DFT results

hexagonal Cu2AsTe (P-6m2)
functional: r2SCAN meta-GGA
intrinsic resistivity at 300 K: 20 μΩ·cm

KCsLi2S2 (P4mm)
functional: DFT (PBEsol)
frequency of the lowest Γ-point optical mode (negative values denote imaginary frequencies): 76.56 cm⁻¹
lattice thermal conductivity (κ_xx + κ_yy + κ_zz)/3 at 300 K: 1.891 W/(m K)
lattice contribution to the thermal conductivity normal to the c axis at 300 K: 2.417 W/(m K)
c-axis lattice thermal conductivity at 300 K: 0.839 W/(m K)
average κ_L at 300 K (isotopically pure): 1.902 W/(m K)
average electronic part of the relative permittivity: 4.015

orthorhombic WPdCu (Cmcm)
functional: DFT (PBEsol)
frequency of the lowest Γ-point optical mode (negative values denote imaginary frequencies): 77.37 cm⁻¹

rhombohedral CuNiGe4 (R-3m)
functional: r2SCAN meta-GGA
ΔH_f: 0.1 eV atom⁻¹